{"compound": "BaPd5Sn3", "space_group": "Cmcm", "system": "(001) slab", "method": "r²SCAN", "specific surface energy [J m⁻²]": 0.97}
{"compound": "FeO3Rb3", "space_group": "C2/m", "system": "(11-1) slab", "method": "r²SCAN+U", "energy of adsorption of NH3 at a metal or metalloid ion site [eV]": -0.68}
{"compound": "Y15Au16Sb", "space_group": "Fm-3m", "method": "r²SCAN", "theoretical VBM–CBM gap [eV]": 0.00}
{"compound": "Ag2MgGeS4", "space_group": "I-4", "method": "r²SCAN+rVV10", "lowest antisite pair formation energy [eV]": 0.36}
{"compound": "GaGeLi4", "space_group": "Amm2", "method": "r²SCAN", "V/N [Å³/atom]": 14.9}
{"compound": "Ag7Ba16NaO32Sc8", "space_group": "I4/mmm", "method": "r²SCAN", "magnetization M [Bohr magnetons per atom]": 0.00}
{"compound": "Cd8CoTe32Zn23", "space_group": "P-42m", "method": "r²SCAN+rVV10", "theoretical VBM–CBM gap [eV]": 1.18}
{"compound": "wurtz-stannite Cu2HgS4Si", "method": "r²SCAN", "high-frequency dielectric constant ε_∞ (r2SCAN)": 8.06}
{"compound": "HfSiTe4", "space_group": "Cmc2_1", "system": "(010) slab", "method": "r²SCAN+rVV10", "depth of the conduction band minimum below the vacuum level in semilocal DFT [eV]": 4.15, "ionization potential (semilocal DFT) [eV]": 4.62}
{"compound": "AsIrZr", "space_group": "Pnma", "system": "nonmagnetic calculation", "method": "r²SCAN", "enthalpy of formation [eV per atom]": -0.99}
{"compound": "BeCu2SnTe4", "space_group": "I-4", "system": "neutral missing Te atom", "method": "r²SCAN+rVV10", "ΔM_tot per vacancy [μB]": 0.00}
{"compound": "NPbZr2", "space_group": "P6_3/mmc", "method": "r²SCAN+rVV10", "V/N [Å³/atom]": 17.7}